First-principles data

compound; space group; system; method; remark; result
Sc6MoO12; R-3; point defect V_Sc; r²SCAN with HSE06 band edges; -; "no. of unpaired e⁻ (charge +3) 0.00; no. of unpaired e⁻ (charge +2) 1; no. of unpaired e⁻ (charge +1) 0.00; no. of unpaired e⁻ (charge 0) 1; no. of unpaired e⁻ (charge -1) 0.00; no. of unpaired e⁻ (charge -3) 0.00"
InGa3As4; P-43m; Si on Ga's site; DD-RSH-CAM; further charges may be stable; "trap level E_t − E_v (+/0) 1.14 eV; trap depth E_c − E_t (+/0) 0.00 eV"
nordenskiöldine (CaSn(BO3)2); -; point defect Li_Ca, in the growth environment that most promotes this defect; r²SCAN with HSE06 band edges; further charges may be stable; "formation energy E_f of the defect with charge 0 for a Fermi level at the top of the valence band 2.09 eV; formation energy E_f of the defect with charge -1 for a Fermi level at the top of the valence band 3.62 eV"
Nb2CS MAX phase(10-10) slab; -; outermost layer S (out of Nb2S), subsurface 2 Nb (out of Nb2S) and 2 C; DFT (r2SCAN); -; work function 4.08 eV
Ba2RuIrSi2; P-4m2; -; r²SCAN+rVV10; -; N(E_F) including spin-orbit coupling 0.46 per eV per atom
Ta3N5 (tritantalum pentanitride); Cmcm; point defect N_i; DD-RSH-CAM; -; "trap level E_t − E_v (+/0) 1.28 eV; trap depth E_c − E_t (+/0) 1.07 eV; trap level E_t − E_v (0/-) 2.14 eV; trap depth E_c − E_t (0/-) 0.22 eV"
bixbyite scandium sesquioxide; -; vacancy-mediated scandium self-diffusion, 3- charge state; RPA+ on r²SCAN's orbitals; not checked against measurements; 1NN hop barrier (d = 3.24 Å) 2.91 eV
BiMgVO5; P21/c; Sn on Bi's site; r²SCAN with HSE06 band edges; further charges may be stable; "no-phonon line energy for hole trapping by the defect in charge state -1 2.40 eV; lattice relaxation energy for hole capture by the -1 charge state 1.04 eV; average phonon energy for hole capture in charge state -1 49 meV; lower bound on the electron–phonon coupling strength (Huang–Rhys S) for hole capture at defect charge -1 21.2; classical barrier for nonradiative hole capture in charge state -1 0.45 eV; photoluminescence peak energy for radiative recombination of a valence-band hole with the defect in charge state -1 1.36 eV"
KNaS; Pnma; point defect V_S, in the growth environment that most promotes this defect; r²SCAN with HSE06 band edges; further charges may be stable; defect formation enthalpy with the Fermi energy at midgap 0.10 eV
Cu3AsS0.417Se3.583; I-42m; random alloy; DFT (r2SCAN); -; "average copper–sulfur nearest-neighbour (NN) separation 2.26 Å; average copper–selenium nearest-neighbour (NN) separation 2.39 Å; average arsenic–sulfur nearest-neighbour (NN) separation 2.34 Å; average arsenic–selenium nearest-neighbour (NN) separation 2.45 Å"
Te2SO7; Pmn21; point defect Cl_O, under growth conditions most conducive to the defect, on the 2a site at (0, 0.71, 0.33); r²SCAN+rVV10 with HSE06 band edges; The perfect crystal gains by a distortion that a defect or a carrier set off in another calculation, so it is probably unstable at 0 K, and these numbers are for the undistorted form; defect formation enthalpy with the Fermi energy at midgap 1.33 eV
ZrO2; P42/nmc; Ru on Zr's site; r²SCAN with HSE06 band edges; further charges may be stable; "no. of unpaired e⁻ (charge +4) 2; no. of unpaired e⁻ (charge +2) 2; no. of unpaired e⁻ (charge +1) 3; no. of unpaired e⁻ (charge 0) 0.00; no. of unpaired e⁻ (charge -1) 1; no. of unpaired e⁻ (charge -4) 0.00"
Sr4MgFe3O12(110) slab; Im-3m; outermost layer half a plane of O, subsurface half a plane of O and Sr2Fe2O2; DFT (r2SCAN); -; work function 5.76 eV
K2ZrGe2O7; C2/c; point defect Sb_Ge; hybrid DFT (HSE06); further charges may be stable; "trap level E_t − E_v (+/-) 3.79 eV; trap depth E_c − E_t (+/-) 2.15 eV"
Nb2CTeS; P3m1; -; r²SCAN+rVV10; -; "exfoliation energy 31.7 meV/Å²; exfoliation energy 61 meV/atom; monolayer density of states at the Fermi level 0.23 per eV per atom; valence–conduction band overlap in the monolayer 0.21 eV; vacuum potential jump across the isolated layer 1.52 eV"
Sn0.952Cr0.048Se2; P-3m1; random substitutional alloy; r²SCAN+rVV10; -; average volume per atom 25.9 Å3/atom